compound	symmetry	case	method	result
monoclinic Na2 O4 Sn1 Zn1	Pc, no. 7	-	TASK	calculated min. direct gap minus Eg (TASK mGGA) 0.00 eV
Ti2AlN MAX phase	-	-	phonons alone in r2SCAN, at 300 K	electron λ_mfp (300 K, r2SCAN, any SOC correction applied) 8.3 nm; ρph(300 K) from r2SCAN with any SOC correction 17.93 μΩ-cm
Ho4GaS3	Pm-3m	-	r2SCAN	D_calc 7.93 g/cc; ΔE vs. competing phases -4 meV per atom; density of states at the Fermi level 0.23 per eV per atom
Ti2V3C4	C2/m	(31-2) surface	r2SCAN	workfunction 4.10 eV
monoclinic As1 Nb1 O8 Sb2	Pc, no. 7	nonmagnetic calculation	r2SCAN+rVV10	E_form -1.85 eV/atom
cubic Ni2 Si1 Zn3	Fd-3m, no. 227	(331) surface plane, nonmagnetic calculation	r2SCAN	surface formation energy 1.64 J m⁻²
tetragonal Nd4 Se3 Zn1	I4/mmm, no. 139	-	r2SCAN	D_calc 6.77 g/cc; ΔE vs. competing phases -1 meV per atom; density of states at the Fermi level 0.38 per eV per atom
CuTi2O2(PO4)2	P21/c	-	HSE06	ω_max(Γ) in HSE06 without LO-TO splitting 1180 cm⁻¹; dS/dΩ of the strongest Raman line with ω > 50 cm⁻¹ (HSE06) 499.4 10⁻⁹ per cm and steradian; total Raman scattering efficiency above 50 cm⁻¹ (HSE06, LO modes excluded) 1275.1 10⁻⁹ per cm and steradian; HSE06 area fraction of the strongest peak in the Raman spectrum 39 %; HSE06 Raman shift of the most intense line 723 cm⁻¹
chalcopyrite CuGaS2	I-42d	-	AMSET without the carriers' screening of phonons (r2SCAN's bands fitted to HSE06's, with spin-orbit coupling)	hole mobility at 600 K (AMSET) 18 cm² V⁻¹ s⁻¹; AMSET-calculated p-type power factor maximized over carrier concentration at 600 K 26.3 μW/(cm K²); AMSET-predicted Seebeck coefficient α at nh = 10¹⁹ cm⁻³ and T = 600 K 463 μV K⁻¹; maximum p-type thermoelectric figure of merit at 600 K (assumed κL) 0.77; second-best-axis μp at 600 K computed with AMSET 17 cm² V⁻¹ s⁻¹; hole POP scattering rate at 600 K (undoped crystal) 99.0 per ps
SrW4O12	Im-3m	temperature: 300, grain: 20, mass of: Sr, mass: 1.0	Boltzmann equation in r2SCAN, with Sr's mass set to 1	mean fractional linewidth ⟨Γ/ω⟩ at room temperature from the phonon BTE (r2SCAN, one element assigned a different mass) 1.14 %; coherence fraction κC/(κP + κC) at room temperature from r2SCAN BTE calculations with one element's mass modified 3.25 %; four-phonon scattering fraction for heat-carrying modes at room temperature from the Boltzmann transport equation with r2SCAN and an altered atomic mass for one element 8.0 %; mean free path above which phonons carry half of the heat at room temperature (Boltzmann transport equation, r²SCAN, altered mass for one element) 39.0 nm
tetragonal Bi4 Sc5 Se1	I4/mmm, no. 139	-	the bands' velocities (r2SCAN, with PBEsol's spin-orbit correction)	plasma energy ħω_p calculated with r2SCAN, including any SOC shift 2.46 eV
orthorhombic Ge1 Si2 Ti5	Cmcm, no. 63	-	r2SCAN	phonon-limited resistivity at room temperature along the most conductive direction (r2SCAN) 34.38 μΩ-cm; ratio of the largest to the smallest principal resistivity calculated with r2SCAN 2.12; Ziman resistivity ρe-ph at T = 77 K (r²SCAN) 5.73 μΩ-cm; relative temperature coefficient of the electron-phonon resistivity, d(ln ρ)/dT, at room temperature 0.388 % per K; r2SCAN Drude scattering time τ at room temperature 15.4 fs; Drude plasma frequency calculated with r2SCAN 2.49 eV
Bi2Si3O9	P63/m	-	HSE06	calculated minimum direct band gap 5.27 eV; bandgap calculated with spin–orbit coupling (SOC) 4.97 eV; D_calc 5.45 g/cc; ΔE vs. competing phases 6 meV per atom
orthorhombic P1 V2	Pnma, no. 62	-	r2SCAN	direction-averaged CLTE at room temperature (full QHA with r2SCAN) 8.7 ppm/°C; percentage of the positive CTE contribution offset by negative-Grüneisen modes at room temperature (r2SCAN) 0.00 %
BiIn3Te2	P-3m1	temperature: 300, grain: 20	Boltzmann equation in r2SCAN+rVV10	average relative linewidth ⟨Γ/ω⟩ at room temperature from the r2SCAN phonon Boltzmann equation 3.60 %
CuTaO3	R-3c	-	HSE06, on the structure from r2SCANh	optical dielectric constant ε∞ calculated with HSE06 6.00